Simulation summary

Compound  Space group  System  Method  Remark  Result
zinc-blende gallium phosphide  F-43m, No. 216  (O_P + Va_Ga) complex, charge state -2, C_3v symmetry  PBEsol at r2SCAN's lattice  the cell may be too small  mean distance from O to 3 Ga neighbours (for the defect's O, 64-site cell, one k-point) 2.001 Å
amorphous In-Ga-O with In:Ga = 1:1  -  O atom (bonded to 2 In and 1 Ga; 2.30 Å from the defect) at an O vacancy holding one H (charge -1; as H on metal; the missing O was bonded to 1 In and 3 Ga; nearest metals In at 1.5 Å, Ga at 1.7 Å, Ga at 2.1 Å, Ga at 2.7 Å and Ga at 3.0 Å)  r2SCAN  not checked against measurements; a learned potential made the glass; metals trap two of the electrons, and in HSE06 such forms are almost never as stable as charge +1; includes a lasting rearrangement of the glass; without the cell's charged background, about 0.2 eV higher per unit of positive charge; with the core hole its sign may differ  initial-state O 1s binding-energy shift (relative to its element's mean in the defect-free film) -0.48 eV; initial-state O 1s binding-energy shift (relative to the same atom without the defect) -0.29 eV
β-Ga2O3  C2/m  Ti on Ga's site next to Zn on Ga's site, charge +1, spin 1/2, on the Ga site with 4 O at a mean 1.84 Å and the Ga site with 6 O at a mean 2.00 Å, about C1 symmetry, nucleus: O with 2 Ga at 1.91 to 2.04 Å and 1 Zn at 1.99 Å, with the most spin  HSE06  -  isotropic ¹⁷O hyperfine coupling a -68.1 MHz; axial ¹⁷O hyperfine coupling b (A∥ = a + 2b) -113 MHz; quadrupole coupling eQVzz/h of ¹⁷O -9.91 MHz; field-gradient asymmetry η 0.30; net spin on the atom (in its Voronoi cell) 0.727 electrons; net s spin on the atom (in its PAW sphere) 0.014 electrons
the reaction Ru(CH2CHCHCH2)(PhEt)* → Ru(CH2CHCHCH)(PhEt)* + H* on Ru(10-15) precovered with 5.9 CO per nm²  -  1.69 nm² cell, PhEt: ethylbenzene  optB88-vdW//rev-vdW-DF2  the same calculation in rev-vdW-DF2 missed its lab check on clean surfaces' barriers; an adsorbed state may be short-lived  activation barrier from the adsorbed reactant 0.73 eV
bare Al(111) surface  -  ordered monolayer of the phosphonic acid C6H6F9O3P (R-PO(OH)2 → RPO3H* + ½ H2, R = 1H,1H,2H,2H-perfluorohexyl), 2.9 molecules/nm², 1 per cell  optB88-vdW on rev-vdW-DF2 geometries  not checked against measurements; noisy by about 0.05 eV  work function of the uncoated surface 4.20 eV
AuAl  P21/m  rearranged defect that replaces one Al with Cl, cell with β = 92°  r2SCAN  -  distance from the Cl defect atom to the nearest Au site of the perfect lattice 1.04 Å
hexagonal lanthana  -  (N_O + Sr_La) complex, q = +3, 4-fold coordinated O site, C1 symmetry (nearly Cs)  r2SCAN  -  mean distance from N to 2 O neighbours (for the defect's N) 1.365 Å; net spin moment 1 μB
amorphous Ga-Zn-O with Ga:Zn = 1:2  -  O atom (bonded to 1 Ga and 2 Zn; to 1 Ga and 3 Zn without the defect; 3.20 Å from the defect) at interstitial H (charge +1; as a hydroxyl; nearest metals Ga at 2.4 Å, Zn at 2.5 Å, Zn at 2.5 Å, Zn at 2.7 Å and Zn at 2.7 Å)  HSE06 on r2SCAN geometries  such values missed their lab check; a learned potential made the glass; includes a lasting rearrangement of the glass  quadrupole coupling C_Q of ¹⁷O 3.82 MHz
(0001)-oriented beta-Si3N4 with surface concentrations of 6.0 NH2/nm2 and 6.0 NH/nm2  -  reaction N-SiH2Me* + NH3 → N-SiHMe(NH2)* + H2 (co-reactant's ligand exchange; following N-H* + SiH3Me → N-SiH2Me* + H2; the grafted Si is bonded to one NH of the surface), lateral cell size 1.50 nm²  r2SCAN+rVV10  -  highest occupied level of the slab (after the step, with any gaseous product gone, relative to vacuum) -4.49 eV; lowest unoccupied level of the slab (after the step, with any gaseous product gone, relative to vacuum) -0.65 eV; change in the cell's outward dipole (after the step, with any gaseous product gone, from the surface before the step) -0.04 e Å
amorphous In-Zn oxide (In:Zn = 2:1)  -  Zn atom (bonded to 4 O; 3.53 Å from the defect) at an O vacancy holding one H (charge -1; as H on metal; the missing O was bonded to 3 In and 1 Zn; nearest metals In at 1.9 Å, In at 2.1 Å, In at 2.6 Å, Zn at 2.7 Å and In at 2.9 Å)  r2SCAN  not checked against measurements; a learned potential made the glass; it may ionize in a larger cell; metals trap two of the electrons, and in HSE06 such forms are almost never as stable as charge +1; without the cell's charged background, about 0.2 eV higher per unit of positive charge; with the core hole its sign may differ  initial-state Zn 1s binding-energy shift (relative to its element's mean in the defect-free film) 0.23 eV; initial-state Zn 1s binding-energy shift (relative to the same atom without the defect) -0.28 eV
a-InGaZnO (In:Ga:Zn = 2:3:1)  -  In atom (bonded to 5 O; to 6 O without the defect; 1.97 Å from the defect) at an O vacancy (charge +2; the missing O was bonded to 1 In and 2 Ga; nearest metals In at 2.0 Å, Ga at 2.3 Å, Ga at 2.5 Å, Ga at 3.5 Å and Ga at 3.7 Å)  r2SCAN  such values missed their lab check, which had only other elements; a learned potential made the glass; includes a lasting rearrangement of the glass  quadrupole coupling C_Q of ¹¹⁵In 161 MHz; field-gradient asymmetry η 0.54
the aqueous cleavage of the Si-C bond of SiF3-CH2OH (a cluster model of a low-k film, as made or after a plasma) by HF  -  3 further explicit waters, etchant at 1 mol/L, associative path  PBE0-D3(BJ)/SMD//B3LYP-D4  this method missed its lab check  Gibbs energy of the reactant complex relative to the separated reactants (25 °C) 20.3 kJ/mol; Gibbs energy of the first transition state relative to the separated reactants (Si-F forms and 2 H transfers, 25 °C) 30.0 kJ/mol; Gibbs energy of the intermediate relative to the separated reactants (adduct, 25 °C) -3.7 kJ/mol; Gibbs energy of the second transition state relative to the separated reactants (Si-O forms, Si-C breaks and 3 H transfers, 25 °C) 117.0 kJ/mol; Gibbs energy of the product complex relative to the separated reactants (25 °C) -104.9 kJ/mol
one adsorbed Pt atom on a (111)-oriented Au substrate compressed by 1.5% along both in-plane directions  -  -  RPBE  the same calculation in r2SCAN+rVV10 missed its lab check on metal adatoms  adsorption energy from the free atom (negative if bound) -3.216 eV
CC(O)CHC(CF)O on η2-CuAl(001) with mixed Al/Cu termination (cell axes ordered b < c < a)  -  -  rev-vdW-DF2  this method missed its lab check; the surface itself rearranges; some starts fell apart, so it may be short-lived  formation energy (against CH4(g), H2O(g), HF(g) and H2(g)) 7.02 eV
aqueous cleavage of the Ge-O bond of Ge(GeH3)3-OGeH3 (a cluster model of germanium's native oxide) by F⁻  -  associative attack at 1 molar etchant, with 3 more water molecules included explicitly  ωB97M-V/C-PCM//B3LYP-D4  this method missed its lab check; rough, as its top isn't a saddle  Gibbs energy barrier at 25 °C (largest rise from the reactants or any minimum reached first) 84.1 kJ/mol; log10 of the Eyring rate per bond in s⁻¹ (25 °C, 1 mol/L of etchant) -1.9
IrAl  Pm-3m, No. 221  Co_Al  optB86b-vdW on r2SCAN geometries  not checked against measurements  solution energy (against bulk Co and bulk Al) 1.89 eV
CoSi2 thermal ALD (Co(TMEDA)Cl2 → SiH2Cl2) on Co/Si-terminated CoSi2(110)  -  doses: 10 Pa for 2 s then 100 Pa for 10 s, with 5 s purges, tmeda: tetramethylethylenediamine  a mean-field microkinetic model on rev-vdW-DF2 (worse than guessing on published processes)  this model missed its lab check; growth from the precursor alone may be false; the model has no sink for the precursor's carbon, so any that stays limits growth; some by-products' volatility is assumed; saturation is unsure, as dense layers rebuild the surface; the precursor may go on decomposing, so the real window may end far lower; a dose's limit may be the assumed depth at some temperatures  lowest temperature of the ALD window (scanned from 50 to 400 °C) 225 °C
clean Ta(110) surface  -  Si atom (bonded to 3 C and Cl) of intact adsorbed SiMe3Cl, surface concentration Γ = 0.81 nm⁻²  r2SCAN ΔSCF on r2SCAN+rVV10 geometries  not checked against measurements; at best metastable, as a reacted form is lower; a charge-transfer final state, so the main line may lie higher  core-level Si 2p3/2 binding-energy shift (relative to Si bonded to 3 C and Cl in gaseous SiMe3Cl, after adding the adsorbate-free surface's work function) -0.74 eV; final-state (screening) part of the Si 2p3/2 shift (relative to Si bonded to 3 C and Cl in gaseous SiMe3Cl, after adding the adsorbate-free surface's work function) -2.91 eV
In-O bond breaking by F⁻(aq) in In2O3 modeled as an In(OH)2(H2O)-OIn(OH)2(H2O) cluster  -  extra explicit waters: 3, etchant: 1 M, path: new group binds to the metal first  ωB97M-V/C-PCM//B3LYP-D4  this method missed its lab check; includes the metal's uptake of water; the metal may hold too few waters; forms with a further bridge, which can be much lower, were left out  Gibbs energy of the reactant complex relative to the separated reactants (25 °C) -69.0 kJ/mol; Gibbs energy of the first transition state relative to the separated reactants (In-F forms, 25 °C) -42.1 kJ/mol; Gibbs energy of the intermediate relative to the separated reactants (with the bond whole and a new group other than water on the metal, 25 °C) -84.3 kJ/mol; Gibbs energy of the second transition state relative to the separated reactants (In-O breaks, 25 °C) -46.0 kJ/mol; Gibbs energy of the product complex relative to the separated reactants (25 °C) -54.6 kJ/mol
transition state for S diffusion into Ni/Si-terminated NiSi(010)  -  axis setting b < a < c, 1.7 S atoms nm⁻², between the preferred surface site and the preferred site 0 to 2.15 Å below the surface  rev-vdW-DF2  the saddle leads to a state with a displaced host atom  distance from S to the nearest Ni 2.15 Å
zirconium disilicide  Cmcm, No. 63  vacancy-mediated Li diffusion, Si-site substitution with a V_Si partner, c < a < b setting  r2SCAN  not checked against measurements; activation energies built on it missed their lab check  migration barrier (along [001]) 1.14 eV; upper bound on the migration barrier (within the (010) plane) 1.17 eV; upper bound on the migration barrier (in all three dimensions) 1.82 eV; top of the highest hop in which the guest moves (above the lowest guest-vacancy pair) 0.82 eV
RuO2/o-Hf0.5Zr0.5O2/RuO2 stack in short circuit ((001)-oriented Pca2_1 film, O-terminated (100) electrodes)  -  8 cation planes thick, ordered alloy, rutile RuO2 strained to fit the film, abrupt single-domain model, polarization counted from cubic fluorite, with 1/2 O added for each outermost cation at its top interface, polarized away from the top interface, planes counted from the interface that the polarization points away from  r2SCAN+rVV10  not checked against measurements; the film became distorted at an interface  mean cation Bader charge in cation plane 1 2.65 e; mean cation Bader charge in cation plane 2 2.68 e; mean cation Bader charge in cation plane 3 2.67 e; mean cation Bader charge in cation plane 4 2.67 e; mean cation Bader charge in cation plane 5 2.67 e; mean cation Bader charge in cation plane 6 2.67 e
tetragonal germania  -  Mn_Ge, net magnetization 3 μB (q = 0), 4 μB (q = -1)  HSE06  a lower electronic state was found; such barriers missed their lab check, and real ones can be far lower  classical capture barrier from the configuration-coordinate curves (electron capture at charge 0) 0.00 eV; Marcus capture barrier (electron capture at charge 0) 0.01 eV; classical capture barrier from the configuration-coordinate curves (hole capture at charge -1) 0.47 eV; Marcus capture barrier (hole capture at charge -1) 0.37 eV
rutile titanium dioxide  -  Mo_Ti, charge +1, spin 1/2, about Cs symmetry, nucleus: Ti with 6 O at 1.94 to 2.01 Å, 3.6 Å from the atom with the most spin, mean of 2 alike  DD-PBE0 on HSE06 geometries  its structure isn't quite that of the measured centre  net spin on the atom (in its Voronoi cell) 0.015 electrons
an O vacancy with added H near the interface of amorphous La2O3 on amorphous SiO2  -  0.5 Å into the amorphous La2O3 from interface 1  TASK  one site in one model; shallow levels aren't counted; the passivant doesn't stay bonded at the defect; a nearby site is lower; a lower state of another sort isn't counted; includes a wider rearrangement of the stack  stable charge with the Fermi level at the VBM of amorphous La2O3 3 e; stable charge with the Fermi level at the CBM of amorphous La2O3 -1 e
vapor-phase SiCl2 insertion into a bond of CuI producing Cu(SiCl2I)  -  -  transition-state theory with Eckart tunneling on ωB97M-V//ωB97X-D3(BJ)  this method missed its lab check on rates; in ωB97M-V at 300 °C it's limited by collisions, so only an upper bound; overstated, as the saddle lies below the reactants; may be far slower at low pressure  log10 of the rate constant in cm³ molecule⁻¹ s⁻¹ (100 °C, high-pressure limit) -9.6; log10 of the rate constant in cm³ molecule⁻¹ s⁻¹ (200 °C, high-pressure limit) -9.5; log10 of the rate constant in cm³ molecule⁻¹ s⁻¹ (300 °C, high-pressure limit) -9.5; log10 of the rate constant in cm³ molecule⁻¹ s⁻¹ (400 °C, high-pressure limit) -9.4
hydroxylated m-HfO2(-111) termination (per nm²: 2.3 terminal OH, 2.3 μ-OH, 2.3 H2O)  -  surface O atom (bonded to 2 H and Hf; donating an H bond to Cl; 0.2 Å above the adsorbate-free surface's top heavy atom) beside reacted HCl (split into Cl (on Hf) and H (on O)), surface concentration Γ = 0.76 nm⁻²  r2SCAN on r2SCAN+rVV10 geometries  other products may be lower  Bader charge of O (ground state) -1.33 e; Bader charge of O (with the core hole, counting its charge) -0.88 e
vapor-phase SiF2 insertion into a bond of SiF4 producing SiF3SiF3  -  -  PBE0-D3(BJ)//ωB97X-D3(BJ)  -  reaction enthalpy at 298 K -127.4 kJ/mol
tin disulfide  P-3m1, No. 164  1T polytype, uniaxial tension along [10-10], all other stress components relaxed  r2SCAN+rVV10  past the first instability in r2SCAN+rVV10  transverse strain (along [-12-10], at 15% tensile strain) -1.9 %; transverse strain (along [-12-10], at 17.5% tensile strain) -2.1 %; transverse strain (along [-12-10], at 18.8% tensile strain) -2.2 %; transverse strain (along [-12-10], at 20% tensile strain) -2.4 %
aqueous cleavage of the Ge-N bond of Ge(OH)3-NHGeH3 (a cluster model of germanium oxynitride) by water  -  3 additional explicit water molecules, pure water, associative mechanism  ωB97M-V/C-PCM//B3LYP-D4  this method missed its lab check; the change with temperature is unreliable  log10 of the Eyring rate per bond in s⁻¹ (80 °C, in pure water) 2.9; log10 of the Eyring rate per bond in s⁻¹ (160 °C, in pure water) 2.9
nickel monoaluminide  Pm-3m, No. 221  Ir_Al, rich limits from the elemental reference phases or the onset of spontaneous vacancy formation, neglecting secondary compound phases  r2SCAN  not checked against measurements  solution energy (Ni-rich, Ir from bulk Ir) 0.18 eV; solution energy (Al-rich, Ir from bulk Ir) 1.23 eV
Si2H6* dissociation into SiH3SiH2* and H* on Si-terminated TaSi2(10-12) with 7.9 preadsorbed Br atoms per nm²  -  lateral cell area: 1.53 nm²  harmonic transition-state theory on r2SCAN+rVV10//rev-vdW-DF2  the same calculation in rev-vdW-DF2 missed its lab check on clean surfaces' barriers; the layer has a lower arrangement that the search missed; the saddle has no imaginary mode on a rigid slab; the surface itself rearranges; the layer rearranges into a higher form than its reference, and a lower one may exist; may include a further rebuilding of the surface; DFT didn't follow the whole path  log10 of the reaction probability per collision from the gas (300 °C, if the layer doesn't block it) -11.0